DFT results

At the ωB97M-V/SMD//B3LYP-D4 level, the first transition state in the aqueous cleavage of the Si-O bond of Si(OSiH3)2(CH3)-OSiH3 (a cluster model of a low-k organosilicate) by water (3 further explicit waters, in pure water, associative path; at this point: Si-O forms and 2 H transfers) shows a Si-O Wiberg bond order (bond to the leaving group) of 0.66, an intrinsic atomic orbital charge on the central Si of 1.76 e, an intrinsic atomic orbital charge on the leaving O of -1.01 e and a Si-O Wiberg bond order (forming bond) of 0.47. According to ωB97M-V/SMD//B3LYP-D4, the second transition state in the aqueous cleavage of the Si-O bond of Si(CH3)2F-OSiH3 (a cluster model of a low-k organosilicate) by OH⁻ (3 further explicit waters, etchant at 1 mol/L, associative path; at this point: Si-O breaks) has a Si-O Wiberg bond order (bond to the leaving group) of 0.20, an intrinsic atomic orbital charge on the central Si of 1.74 e and an intrinsic atomic orbital charge on the leaving O of -1.03 e. According to ωB97M-V/SMD//B3LYP-D4, the first intermediate in the aqueous cleavage of the Si-O bond of SiF3-OSO2OH (a cluster model of SiO2 in sulfuric acid) by OH⁻ (3 further explicit waters, etchant at 1 mol/L, associative path; at this point: adduct) has a Si-O Wiberg bond order (bond to the leaving group) of 0.64, an intrinsic atomic orbital charge on the central Si of 2.04 e and an intrinsic atomic orbital charge on the leaving O of -0.96 e. At the ωB97M-V/SMD//B3LYP-D4 level, the first transition state in the aqueous cleavage of the Si-O bond of Si(CH3)3-OSi(OH)3 (a cluster model of a silylated oxide or low-k film) by water (helped by ethylenediamine) (3 further explicit waters, etchant at 1 mol/L, associative path; at this point: Si-O forms) shows a Si-O Wiberg bond order (bond to the leaving group) of 0.56, an intrinsic atomic orbital charge on the central Si of 1.52 e, an intrinsic atomic orbital charge on the leaving O of -1.01 e and a Si-O Wiberg bond order (forming bond) of 0.16. According to ωB97M-V/SMD//B3LYP-D4, the intermediate in the aqueous cleavage of the Si-O bond of Si(OSiH3)2(SiH3)-OSiH3 (a cluster model of silicon's native oxide) by HF2⁻ (3 further explicit waters, etchant at 1 mol/L, associative path; at this point: adduct) has a Si-O Wiberg bond order (bond to the leaving group) of 0.53, an intrinsic atomic orbital charge on the central Si of 1.53 e, an intrinsic atomic orbital charge on the leaving O of -1.01 e and a Si-F Wiberg bond order (new bond) of 0.41. According to ωB97M-V/SMD//B3LYP-D4, the intermediate in the aqueous cleavage of the Si-O bond of Si(OH)3-OSi(OH)3 (a cluster model of SiO2) by F⁻ (no further explicit waters, etchant at 1 mol/L, associative path; at this point: adduct) has a Si-O Wiberg bond order (bond to the leaving group) of 0.53, an intrinsic atomic orbital charge on the central Si of 1.91 e, an intrinsic atomic orbital charge on the leaving O of -1.06 e and a Si-F Wiberg bond order (new bond) of 0.47. At the ωB97M-V/SMD//B3LYP-D4 level, the first intermediate in the aqueous cleavage of the Si-O bond of SiF3-OB(OH)3⁻ (a cluster model of borosilicate glass) by water (3 further explicit waters, in pure water, associative path; at this point: adduct) shows a Si-O Wiberg bond order (bond to the leaving group) of 0.78, an intrinsic atomic orbital charge on the central Si of 2.02 e and an intrinsic atomic orbital charge on the leaving O of -0.91 e. At the ωB97M-V/SMD//B3LYP-D4 level, the second transition state for Si–O bond breaking in aqueous SiO₂ etching by H2O with the aid of H₃PO₄ (cluster model Si(OSiH₃)(OH)F-OSiH₃) (3 further explicit waters, etchant at 1 mol/L, associative path; at this point: H transfer) shows a Si-O Wiberg bond order (bond to the leaving group) of 0.54, an intrinsic atomic orbital charge on the central Si of 1.92 e and an intrinsic atomic orbital charge on the leaving O of -1.01 e. At the ωB97M-V/SMD//B3LYP-D4 level, the second transition state for Si–O bond breaking in aqueous SiO₂ etching by H2O with the aid of H₃PO₄ (cluster model Si(OSiH₃)₂(OH)-OSiH₃) (3 further explicit waters, etchant at 1 mol/L, associative path; at this point: Si-O breaks and 2 H transfers) shows a Si-O Wiberg bond order (bond to the leaving group) of 0.49, an intrinsic atomic orbital charge on the central Si of 1.86 e and an intrinsic atomic orbital charge on the leaving O of -0.97 e. At the ωB97M-V/SMD//B3LYP-D4 level, the second intermediate in Si–O bond cleavage of Si(OSiH₃)₃-OH (SiO₂ cluster model) by H₃PO₄ in water (3 further explicit waters, etchant at 1 mol/L, associative path; at this point: adduct) shows a Si-O Wiberg bond order (bond to the leaving group) of 0.34, an intrinsic atomic orbital charge on the central Si of 1.88 e and an intrinsic atomic orbital charge on the leaving O of -0.69 e. According to ωB97M-V/SMD//B3LYP-D4, the third transition state in the aqueous cleavage of the Si-O bond of Si(OH)3-OPO(OH)2 (a cluster model of phosphosilicate glass) by HF with H3O⁺ (3 further explicit waters, etchant at 1 mol/L, its parts already together, associative path; at this point: Si-O breaks) has a Si-O Wiberg bond order (bond to the leaving group) of 0.20, an intrinsic atomic orbital charge on the central Si of 1.97 e and an intrinsic atomic orbital charge on the leaving O of -0.99 e. According to ωB97M-V/SMD//B3LYP-D4, the third intermediate in the aqueous cleavage of the Si-O bond of SiF3-OSiH3 (a cluster model of SiO2) by water (helped by NH3) (3 further explicit waters, etchant at 1 mol/L, associative path; at this point: adduct) has a Si-O Wiberg bond order (bond to the leaving group) of 0.55, an intrinsic atomic orbital charge on the central Si of 1.94 e and an intrinsic atomic orbital charge on the leaving O of -1.01 e. At the ωB97M-V/SMD//B3LYP-D4 level, aqueous-phase Si(OH)₃-OSi(OH)F₂ (before the bond indicated by the dash is attacked) shows a Si-O Wiberg bond order (bond to the leaving group) of 0.66, an intrinsic atomic orbital charge on the central Si of 1.98 e, an intrinsic atomic orbital charge on the leaving O of -1.03 e, a HOMO energy of -11.676 eV and a LUMO energy (may be a diffuse state) of 0.455 eV. According to ωB97M-V/SMD//B3LYP-D4, the first intermediate in the aqueous cleavage of the Si-O bond of Si(OSiH3)3-OH (a cluster model of SiO2) by NH2OH (by its O) (3 further explicit waters, etchant at 1 mol/L, associative path; at this point: adduct) has a Si-O Wiberg bond order (bond to the leaving group) of 0.71, an intrinsic atomic orbital charge on the central Si of 1.85 e and an intrinsic atomic orbital charge on the leaving O of -0.90 e. According to ωB97M-V/SMD//B3LYP-D4, the first transition state for Si–O bond cleavage in Si(OH)F₂-OSiH₃ (SiO₂ cluster model) by HF in water (3 further explicit waters, etchant at 1 mol/L, associative path; at this point: Si-F forms and 2 H transfers) has a Si-O Wiberg bond order (bond to the leaving group) of 0.76, an intrinsic atomic orbital charge on the central Si of 2.03 e, an intrinsic atomic orbital charge on the leaving O of -1.01 e and a Si-F Wiberg bond order (forming bond) of 0.18. At the ωB97M-V/SMD//B3LYP-D4 level, the second transition state in the aqueous cleavage of the Si-O bond of Si(OH)-O at a corner of the cage Si4O6, whose other corners bear H (a cluster model of SiO2) by OH⁻ (3 further explicit waters, etchant at 1 mol/L, associative path; at this point: Si-O breaks) shows a Si-O Wiberg bond order (bond to the leaving group) of 0.29, an intrinsic atomic orbital charge on the central Si of 1.86 e and an intrinsic atomic orbital charge on the leaving O of -1.05 e. At the ωB97M-V/SMD//B3LYP-D4 level, the third transition state in the aqueous cleavage of the Si-O bond of SiF3-OB(OH)3⁻ (a cluster model of borosilicate glass) by water (3 further explicit waters, in pure water, associative path; at this point: H transfer) shows a Si-O Wiberg bond order (bond to the leaving group) of 0.63, an intrinsic atomic orbital charge on the central Si of 2.00 e and an intrinsic atomic orbital charge on the leaving O of -0.83 e. According to ωB97M-V/SMD//B3LYP-D4, the fourth transition state in the aqueous cleavage of the Si-O bond of SiF3-OSi(NH2)3 (a cluster model of silicon oxynitride) by water (helped by H3PO4) (3 further explicit waters, etchant at 1 mol/L, associative path; at this point: H transfer) has a Si-O Wiberg bond order (bond to the leaving group) of 0.48, an intrinsic atomic orbital charge on the central Si of 1.93 e and an intrinsic atomic orbital charge on the leaving O of -0.99 e. According to ωB97M-V/SMD//B3LYP-D4, the second intermediate in the aqueous cleavage of the Si-O bond of Si(OH)F2-OSi(OH)3 (a cluster model of SiO2) by F⁻ (3 further explicit waters, etchant at 1 mol/L, associative path; at this point: adduct) has a Si-O Wiberg bond order (bond to the leaving group) of 0.56, an intrinsic atomic orbital charge on the central Si of 1.94 e and an intrinsic atomic orbital charge on the leaving O of -1.05 e. According to ωB97M-V/SMD//B3LYP-D4, the second transition state in the aqueous cleavage of the Si-O bond of SiF2-O in the ring SiF2O(SiH2O)3 (a cluster model of SiO2) by HF with H3O⁺ (3 further explicit waters, etchant at 1 mol/L, its parts already together, associative path; at this point: H transfer) has a Si-O Wiberg bond order (bond to the leaving group) of 0.71, an intrinsic atomic orbital charge on the central Si of 2.02 e and an intrinsic atomic orbital charge on the leaving O of -1.02 e. At the ωB97M-V/SMD//B3LYP-D4 level, the first-formed intermediate in the aqueous reaction of NH₂O⁻ with the SiO₂ model cluster Si(OSiH₃)₃-OH that breaks the silicon–oxygen bond (3 further explicit waters, etchant at 1 mol/L, associative path; at this point: adduct) shows a Si-O Wiberg bond order (bond to the leaving group) of 0.69, an intrinsic atomic orbital charge on the central Si of 1.84 e and an intrinsic atomic orbital charge on the leaving O of -0.91 e. At the ωB97M-V/SMD//B3LYP-D4 level, the TS2 structure for aqueous-phase Si–O scission of Si(OH)₂F-OSi(OH)₃ (a molecular model of SiO₂) by the H₂F₃⁻ anion (3 further explicit waters, etchant at 1 mol/L, associative path; at this point: H transfer) shows a Si-O Wiberg bond order (bond to the leaving group) of 0.40, an intrinsic atomic orbital charge on the central Si of 1.97 e and an intrinsic atomic orbital charge on the leaving O of -0.91 e. According to ωB97M-V/SMD//B3LYP-D4, the first intermediate in the aqueous cleavage of the Si-O bond of Si(OH)F2-OH by acid hydrolysis with H3O⁺ (3 further explicit waters, etchant at 1 mol/L, associative path; at this point: adduct) has a Si-O Wiberg bond order (bond to the leaving group) of 0.74, an intrinsic atomic orbital charge on the central Si of 2.00 e and an intrinsic atomic orbital charge on the leaving O of -0.92 e. At the ωB97M-V/SMD//B3LYP-D4 level, aqueous Si(CH3)3-OSi(OH)3 (before any attack on the bond shown by the dash) shows a Si-O Wiberg bond order (bond to the leaving group) of 0.69, an intrinsic atomic orbital charge on the central Si of 1.60 e, an intrinsic atomic orbital charge on the leaving O of -1.01 e, a HOMO energy of -10.325 eV and a LUMO energy (may be a diffuse state) of 0.655 eV. At the ωB97M-V/SMD//B3LYP-D4 level, the intermediate in the aqueous cleavage of the Si-O bond of Si(OH)3-OGa(OH)2(H2O) (a cluster model of a silicate of Ga) by H3PO4 (3 further explicit waters, etchant at 1 mol/L, associative path; at this point: adduct) shows a Si-O Wiberg bond order (bond to the leaving group) of 0.39, an intrinsic atomic orbital charge on the central Si of 1.89 e and an intrinsic atomic orbital charge on the leaving O of -0.81 e. According to ωB97M-V/SMD//B3LYP-D4, the third intermediate in the aqueous cleavage of the Si-O bond of SiF3-OAs(OH)2 (a cluster model of arsenic-doped oxide) by water (3 further explicit waters, in pure water, associative path; at this point: adduct) has a Si-O Wiberg bond order (bond to the leaving group) of 0.57, an intrinsic atomic orbital charge on the central Si of 2.01 e and an intrinsic atomic orbital charge on the leaving O of -0.80 e. At the ωB97M-V/SMD//B3LYP-D4 level, the transition state in the aqueous cleavage of the Si-O bond of Si(OSiH3)2(SiH3)-OSiH3 (a cluster model of silicon's native oxide) by water (helped by H3PO4) (3 further explicit waters, etchant at 1 mol/L, direct path with no adduct; at this point: Si-O forms, Si-O breaks and 3 H transfers) shows a Si-O Wiberg bond order (bond to the leaving group) of 0.41, an intrinsic atomic orbital charge on the central Si of 1.47 e, an intrinsic atomic orbital charge on the leaving O of -0.88 e and a Si-O Wiberg bond order (forming bond) of 0.37. According to ωB97M-V/SMD//B3LYP-D4, the first transition state in the aqueous cleavage of the Si-O bond of SiH(OSiH3)2-OSiH3 (a cluster model of hydrogen silsesquioxane) by water (helped by H3PO4) (3 further explicit waters, etchant at 1 mol/L, associative path; at this point: Si-O forms) has a Si-O Wiberg bond order (bond to the leaving group) of 0.70, an intrinsic atomic orbital charge on the central Si of 1.62 e, an intrinsic atomic orbital charge on the leaving O of -0.99 e and a Si-O Wiberg bond order (forming bond) of 0.23. According to ωB97M-V/SMD//B3LYP-D4, the second transition state in the aqueous cleavage of the Si-O bond of Si(OH)3-OSiH3 (a cluster model of SiO2) by HF2⁻ with NH4⁺ (3 further explicit waters, etchant at 1 mol/L, its parts already together, associative path; at this point: H transfer) has a Si-O Wiberg bond order (bond to the leaving group) of 0.42, an intrinsic atomic orbital charge on the central Si of 1.91 e and an intrinsic atomic orbital charge on the leaving O of -0.93 e. According to ωB97M-V/SMD//B3LYP-D4, the second transition state in the aqueous cleavage of the Si-O bond of Si(CH3)2(CH2OC(O)(C(CH3)(=CH2)))-OCH2CH3 by acid hydrolysis with H3O⁺ (3 further explicit waters, etchant at 1 mol/L, associative path; at this point: Si-O breaks and H transfer) has a Si-O Wiberg bond order (bond to the leaving group) of 0.10, an intrinsic atomic orbital charge on the central Si of 1.53 e and an intrinsic atomic orbital charge on the leaving O of -0.63 e. At the ωB97M-V/SMD//B3LYP-D4 level, the second transition state in the aqueous cleavage of the Si-O bond of Si(CH3)3-OSi(OH)3 (a cluster model of a silylated oxide or low-k film) by H2O2 (keeping its O-O bond) (3 further explicit waters, etchant at 1 mol/L, associative path; at this point: Si-O breaks and 2 H transfers) shows a Si-O Wiberg bond order (bond to the leaving group) of 0.38, an intrinsic atomic orbital charge on the central Si of 1.50 e and an intrinsic atomic orbital charge on the leaving O of -1.01 e. According to ωB97M-V/SMD//B3LYP-D4, the third transition state in the aqueous cleavage of the Si-O bond of Si(OSiH3)F2-OSiH3 (a cluster model of SiO2) by acid hydrolysis with H3O⁺ (3 further explicit waters, etchant at 1 mol/L, associative path; at this point: H transfer) has a Si-O Wiberg bond order (bond to the leaving group) of 0.70, an intrinsic atomic orbital charge on the central Si of 2.00 e and an intrinsic atomic orbital charge on the leaving O of -1.01 e.